{"formula": "Th2Zr2N3", "sg": "C2/m", "xc": "r2SCAN meta-GGA", "net magnetization [μ_B/atom]": 0.00}